Calculated properties

[r2SCAN+SOC] monoclinic CdSbSe2I in C2/m: calculated band gap = 1.30 eV
[MACE-MPA-0 (machine-learned potential)] tetragonal Co2ZrSi2 in I4/mmm, zirconium-site tungsten, 1 in every 5 substituted: substitution energy E_sub = 3.42 eV
[HSE] monoclinic Cs2SnZn2Te4 in C2/m, (010) surface plane, film thickness 4.5 Å: calculated band gap = 2.02 eV
[r²SCAN] monoclinic Zr5NbC6 in C2/m: a-axis length = 5.719 angstrom, cell parameter along the b axis = 9.902 angstrom, c-axis lattice parameter = 5.716 angstrom, ρ = 6.759 g/cm3, mean nearest-neighbour (NN) spacing = 2.308 angstrom, β (conventional cell) = 109.5 °